rev-vdW-DF2 predicts that the band of the symmetric N-C stretch of CH3 bonded to N (mixed with the rock of CH3 bonded to N; one mode per cell) at the reacting site after the step O-H* + O-Hf(C5H5)(NMe2)2* → (O)2Hf(C5H5)(NMe2)* + HNMe2 (earlier: HfCp(NMe2)3 binds at O-H and loses NMe2 as HNMe2) on amorphous SiO2 surface with 4.1 OH groups per nm² (1.5 nm² per periodic cell) (remark: such values missed their lab check in r2SCAN+rVV10; one small patch, and a learned potential made the glass; the product may have lower forms) has a vibrational frequency in the harmonic approximation of 904 cm⁻¹.
GGA-PBEsol predicts that the band of the bend of CH bonded to three Si (2 modes per cell) at the reacting site after the step PH3(g) → PH2* + H* (at the two atoms of one dimer (bare Si and bare C)) on clean, 2×1-reconstructed (001) face of silicon (2.4 nm² per periodic cell) (remark: the product may have lower forms) has an intensity-weighted mean harmonic frequency of 912 cm⁻¹.